First-principles data

crystal; symmetry; system; method; remark; result
4H-SiC; P63mc; C on Si's site next to Si on C's site, 4H polytype, charge +1, spin 1/2, on the hexagonal site of C and the quasi-cubic site of Si, about Cs symmetry, nucleus: C with 3 C at 1.64 to 1.65 Å and 1 Si at 1.84 Å, part of the defect, 1.84 Å from the atom with the most spin; r2SCAN on HSE06 geometries; -; net spin on the atom (in its Voronoi cell) -0.001 electrons
rutile (titanium(IV) oxide); -; Hg atom occupying a Ti lattice site (HgTi), charge -1, spin 1/2, about Ci symmetry, nucleus: Hg with 6 O at 2.11 to 2.31 Å, part of the defect and with the most spin; hybrid DFT (HSE06); this charge is never the stable one; "net spin on the atom (in its Voronoi cell) 0.256 electrons; net s spin on the atom (in its PAW sphere) -0.022 electrons; net p spin on the atom (in its PAW sphere) -0.018 electrons; net d spin on the atom (in its PAW sphere) 0.280 electrons"
diamond cubic Si; Fd-3m; Au on Si's site next to interstitial Li, charge +1, spin 3/2, about C3v symmetry, nucleus: Si with 4 Si at 2.34 to 2.40 Å and 1 Li at 2.45 Å, 4.02 Å from the atom with the most spin, mean of 3 alike; DD-PBE0 on HSE06 geometries; the ground state is unsure; net spin on the atom (in its Voronoi cell) 0.043 electrons
monoclinic HfO2; P21/c; Ba on Hf's site next to Sn on Hf's site, charge -1, spin 1/2, about C1 symmetry, nucleus: Hf with 7 O at 2.02 to 2.32 Å, 2.11 Å from the atom with the most spin; DD-PBE0 on HSE06 geometries; -; net spin on the atom (in its Voronoi cell) -0.001 electrons
rutile SnO2; P42/mnm; Al on Sn's site next to Ga on Sn's site, charge -1, spin 1/2, about Cs symmetry, nucleus: Sn with 6 O at 2.06 to 2.09 Å, 4.75 Å from the atom with the most spin; hybrid DFT (HSE06); -; net spin on the atom (in its Voronoi cell) -0.001 electrons
monoclinic ZrO2; P21/c; Nb on Zr's site next to interstitial O, charge -2, spin 1/2, about C1 symmetry, nucleus: Zr with 8 O at 2.08 to 2.52 Å, 3.39 Å from the atom with the most spin; DD-PBE0 on HSE06 geometries; -; net spin on the atom (in its Voronoi cell) 0.005 electrons
A-lanthanum sesquioxide; -; F atom occupying an O lattice site complexed with a N atom occupying an O lattice site (FO–NO), charge -1, spin 1/2, on the O site with 6 La at a mean 2.73 Å and the O site with 4 La at a mean 2.39 Å, about Cs symmetry, nucleus: La with 7 O at 2.36 to 2.90 Å, with the most spin, mean of 2 alike; PBEsol on HSE06 geometries; "this charge is never the stable one; the defect's images may have set the spin's place"; net spin on the atom (in its Voronoi cell) 0.091 electrons
beta-trisilicon tetranitride; P63/m, #176; Mg atom occupying a Si lattice site complexed with a P atom occupying a Si lattice site (MgSi–PSi), charge +1, spin 1, about C1 symmetry, nucleus: Si with 4 N at 1.72 to 1.74 Å, 1.74 Å from the atom with the most spin; hybrid DFT (HSE06); -; "net spin on the atom (in its Voronoi cell) 0.002 electrons; net s spin on the atom (in its PAW sphere) -0.003 electrons; net p spin on the atom (in its PAW sphere) -0.008 electrons; net d spin on the atom (in its PAW sphere) 0.007 electrons"
tetragonal SrTiO3; I4/mcm; Re on Ti's site, charge 0, spin 3/2, about C4h symmetry, nucleus: Re with 6 O at 1.99 Å, part of the defect and with the most spin; DD-PBE0 on HSE06 geometries; some of the distortion may be the host's own; net spin on the atom (in its Voronoi cell) 1.857 electrons
α-Al2O3; R-3c; Hf on Al's site next to Si on Al's site, charge -1, spin 1/2, about C3 symmetry, nucleus: Si with 3 O at 1.87 Å, part of the defect and with the most spin; hybrid DFT (HSE06); this charge is never the stable one; "net spin on the atom (in its Voronoi cell) 0.484 electrons; net s spin on the atom (in its PAW sphere) 0.095 electrons; net p spin on the atom (in its PAW sphere) 0.159 electrons; net d spin on the atom (in its PAW sphere) 0.014 electrons"
3C-gallium monophosphide; -; S atom occupying a P lattice site complexed with a missing Ga atom (SP–VGa), charge -1, spin 1/2, about Cs symmetry, nucleus: P with 4 Ga at 2.36 to 2.38 Å, 3.95 Å from the atom with the most spin, mean of 2 alike; hybrid DFT (HSE06); -; "net spin on the atom (in its Voronoi cell) 0.022 electrons; net s spin on the atom (in its PAW sphere) 0.001 electrons; net p spin on the atom (in its PAW sphere) 0.013 electrons"
α-quartz silicon(IV) oxide; -; Hf atom occupying a Si lattice site complexed with Na in an interstitial position (Hf(Si)–Na(i)), charge 0, spin 1/2, about C1 symmetry, nucleus: Si with 4 O at 1.58 to 1.64 Å, 3.52 Å from the atom with the most spin; hybrid DFT (HSE06); this charge is never the stable one; "net spin on the atom (in its Voronoi cell) 0.005 electrons; net s spin on the atom (in its PAW sphere) 0.001 electrons; net p spin on the atom (in its PAW sphere) 0.001 electrons; net d spin on the atom (in its PAW sphere) 0.001 electrons"
wurtzite gallium mononitride; P63mc, #186; Fe atom occupying a Ga lattice site complexed with a Sn atom occupying a Ga lattice site (FeGa–SnGa), charge 0, spin 2, about Cs symmetry, nucleus: Fe with 4 N at 2.00 to 2.10 Å, part of the defect and with the most spin; DD-PBE0 on HSE06 geometries; -; net spin on the atom (in its Voronoi cell) 3.596 electrons
ordered Hf0.5Zr0.5O2; Pc, #7; W atom occupying a Hf lattice site complexed with an O interstitial (W(Hf)–O(i)), polar orthorhombic phase, Hf and Zr in alternate (001) planes, charge -2, spin 1, about C1 symmetry, nucleus: W with 7 O at 1.98 to 2.28 Å, part of the defect and with the most spin; hybrid DFT (HSE06); -; "net spin on the atom (in its Voronoi cell) 1.534 electrons; net s spin on the atom (in its PAW sphere) 0.087 electrons; net p spin on the atom (in its PAW sphere) 0.005 electrons; net d spin on the atom (in its PAW sphere) 1.452 electrons; net f spin on the atom (in its PAW sphere) 0.001 electrons"
diamond-cubic germanium; Fd-3m, #227; substitutional Sn complexed with H in an interstitial position (Sn(Ge)–H(i)), at the measured lattice, charge 0, spin 1/2, about C3v symmetry, nucleus: Ge with 4 Ge at 2.45 to 2.46 Å, 9.14 Å from the atom with the most spin, mean of 3 alike; hybrid DFT (HSE06); "this charge is never the stable one; sensitive to the k-mesh"; "net spin on the atom (in its Voronoi cell) 0.007 electrons; net s spin on the atom (in its PAW sphere) 0.001 electrons; net p spin on the atom (in its PAW sphere) 0.004 electrons"